DFT results

Randomly located carbon interstitial defects (C_i) in cobalt (space group P63/mmc) (6.2 per 100 lattice sites, begun with parallel moments, atoms at rest, averaged over directions) was studied in PBEsol + Kubo-Greenwood (remark: not checked against measurements; functionals differ widely on it), where its residual resistivity ρ_↑ of the spin channel parallel to the initial magnetic moments equals 44 uOhm cm and its ρ_0↓ (↓ = spin antiparallel to the starting moments) equals 78 uOhm cm.
Within r2SCAN + Kubo-Greenwood on PBEsol geometries, FeSi2 as a non-crystalline solid (melt-quenched, begun with parallel moments, atoms at rest) (remark: the same calculation in PBEsol missed its lab check on glasses; the cells have too few levels near the Fermi level for a sure extrapolation; the true value may be far higher, owing to localization; it may even be an insulator; such Si-rich glasses come out far too low; functionals differ widely on it; some moments ended antiparallel, which may not be the lowest order; this functional tends to overestimate metals' moments; a learned potential made the glass) is found to have a residual resistivity of one spin channel alone (spin parallel to the starting moments) of 1900 μΩ cm and a residual resistivity of one spin channel alone (spin antiparallel to the starting moments) of 2600 μΩ cm.
Within LDA + Kubo-Greenwood on PBEsol geometries, chemical (antisite) disorder in Os2Al3 intermetallic (space group I4/mmm) (long-range order parameter 0.75, where 1 is ordered and 0 random, begun with parallel moments, atoms at rest, averaged over directions) (remark: not checked against measurements; the true value may be far higher, owing to localization; spin-orbit coupling, which is left out, would probably raise it) is found to have a residual resistivity ρ_↑ of the spin channel parallel to the initial magnetic moments of 670 uOhm cm and a ρ_0↓ (↓ = spin antiparallel to the starting moments) of 690 uOhm cm.
Within r2SCAN + Kubo-Greenwood on PBEsol geometries, randomly placed Co atoms on Al sites in CoAl (space group Pm-3m) (6.1 per 100 lattice sites, or 12% of the Al sites, begun with parallel moments, atoms at rest, averaged over directions) (remark: not checked against measurements; this functional tends to overestimate metals' moments) is found to have a residual resistivity ρ_↑ of the spin channel parallel to the initial magnetic moments of 100 uOhm cm and a ρ_0↓ (↓ = spin antiparallel to the starting moments) of 920 uOhm cm.
A random distribution of V on the Al sublattice of vanadium trialuminide (space group I4/mmm) (D022 structure, 6.2 per 100 lattice sites, or 8% of the Al sites, begun with parallel moments, atoms at rest, averaged over directions) was studied in r2SCAN + Kubo-Greenwood on PBEsol geometries (remark: not checked against measurements; unreliable and perhaps mostly an artifact, as the method gives even the perfect crystal a sizable resistivity; the host has few or slow carriers, so it may be off severalfold; some moments ended antiparallel, which may not be the lowest order; this functional tends to overestimate metals' moments), where its residual resistivity ρ_↑ of the spin channel parallel to the initial magnetic moments equals 730 uOhm cm and its ρ_0↓ (↓ = spin antiparallel to the starting moments) equals 910 uOhm cm.